{"compound": "zinc blende indium monophosphide", "space_group": "F-43m, No. 216", "system": "P_In-C_P pair, charge 0, spin 1/2, about Cs symmetry, nucleus: P with 3 In at 2.56 to 2.58 Å and 1 P at 2.60 Å, with the most spin", "method": "HSE06", "Voronoi spin population of the atom [electrons]": 0.259, "s-orbital spin population in the atom's PAW sphere [electrons]": 0.039, "p-projected spin magnetization within the atom's PAW sphere [electrons]": 0.110, "d contribution to the site's PAW-sphere spin magnetisation [electrons]": 0.003}